DFT results

1. CaPZr (P4/nmm): PBEsol lowest optical phonon at the zone centre (negative if imaginary) 144.1 cm⁻¹, resistivity from phonons at 300 K (in the basal plane) 14.16 μΩ cm, resistivity from phonons at 300 K (along c) 155.8 μΩ cm, electron-phonon coupling constant λ 0.182, electrons' mean free path at 300 K 15.80 nm
2. BiK2Mg2Sb (P4mm): PBEsol lowest optical phonon at the zone centre (negative if imaginary) 64.02 cm⁻¹
3. HgZn5S4Te2 (R3): HSE06 (remark: without LO-TO splitting) highest zone-center phonon frequency 308 cm⁻¹
4. TiPtSi (F-43m): PET-OMAD-S (machine-learned potential) volume 16.6 Å³ per atom
5. Cd3SSe3Sn (R3m), in the SnGe3SSe3 lattice: PBEsol mean distance to the nearest neighbour 2.785 Å, mean distance from the Cd site to its 6 nearest neighbours 2.780 Å
6. BiTaZn (I4/mmm): PET-OMat-S (machine-learned potential) bulk modulus 75 GPa
7. CuTaTi (P4/nmm), pressure: 9 GPa: r2SCAN+SOC calculated band gap 0.00 eV
8. AlMgRu (Pmmm): PBEsol+SOC density of states within about 0.4 eV of the Fermi level 0.515 states/eV per atom, largest spin moment on one atom 0.192 μB, largest orbital moment on one atom, in size 0.023 μB